Calculated properties

Crystal	Space group	Case	Method	Remark	Result
bare (0001)-oriented titanium surface	-	ordered monolayer of the thiol C18H38S (R-SH → RS* + ½ H2, R = octadecyl), molecules packed at 4.49 per nm², 1 to a cell	rev-vdW-DF2	r2SCAN+rVV10's magnetism here may be an artefact; without spin, though the layer may be magnetic	number of gauche defects in the tails 0 per cell; average number of molecule–surface bonds 3 per molecule; average S–Ti bond length (molecule–surface) 2.42 angstrom
SnF4(001)	-	reaction Sn(en)* + 4 F* → Sn vacancy + SnF4(en)(g) (en = ethylenediamine) at a top Sn atom (originally bonded to 6 F), 1.65 nm² surface cell	ωB97M-V//r²SCAN+rVV10	not checked against measurements	desorption energy of the etching product 4.53 eV
α-cristobalite SiO2(101) with 4.9 single silanols per nm²	-	band of the antisymmetric deformation of CH3 bonded to Al (6 modes per cell) at the reacting site after the step O-SiMe3* + [AlMe2(OiPr)]2 → O-Al2Me3(OiPr)2* + SiMe4 (earlier: SiMe3(NMe2) binds at O-H and loses NMe2 as HNMe2), 1.6 nm² cell	GGA-PBEsol	not checked against measurements; the product may have lower forms; rough, from few k-points	infrared intensity per cell, sum of the two in-plane polarizations 13 km/mol
monoclinic zirconia	No. 14	Ru_Zr defect, charge -1, spin 1/2, about C1 symmetry, nucleus: Ru with 6 O at 1.99 to 2.23 Å, part of the defect and with the most spin	PBEsol on HSE06 geometries	not checked against measurements; the sign means little, as η is near 1	¹⁰¹Ru quadrupole coupling constant CQ 128 MHz
molybdenum (Mo)	No. 229	pair of H atoms occupying interstitial sites, periodic simulation cell of 108 sites	RPBE on rescaled r²SCAN geometries	not checked against measurements; only an order of magnitude, with no vibrational entropy	log₁₀ K_pair at 100 °C (dilute-limit equilibrium ratio of pair concentration to the product of isolated-solute concentrations, all per host atom) 0.3; log₁₀ K_pair at 400 °C (dilute-limit equilibrium ratio of pair concentration to the product of isolated-solute concentrations, all per host atom) 0.2
palladium silicide (Pd2Si)	No. 189	W_Si defect, lowest-energy inequivalent site, rich limits bounded by the elemental phases or spontaneous vacancy formation, competing compounds not considered	RPBE on r²SCAN geometries	not checked against measurements	dissolution energy of W from bulk W (Pd-rich) 1.42 eV; dissolution energy of W from bulk W (Si-rich) 3.40 eV
zirconium disilicide (ZrSi2)	No. 63	Al_Zr defect	RPBE on r²SCAN geometries	not checked against measurements	heat of solution of aluminum (references: bulk Al and bulk Zr) 3.70 eV
indium zinc oxide (amorphous, 5 In per 1 Zn)	-	O atom (neighbours In at 2.11 Å (which has 5 O), In at 2.14 Å (5 O), In at 2.20 Å (5 O); 3.22 Å from the defect) at an O vacancy (charge +2; the missing O was bonded to 3 In; nearest metals In at 2.3 Å, In at 2.5 Å, In at 3.0 Å, In at 3.6 Å and In at 3.7 Å)	r²SCAN	such values missed their lab check; a learned potential made the glass; includes a lasting rearrangement of the glass; the sign means little, as η is near 1	¹⁷O quadrupolar coupling constant C_Q 4.26 MHz; quadrupole asymmetry parameter η 0.90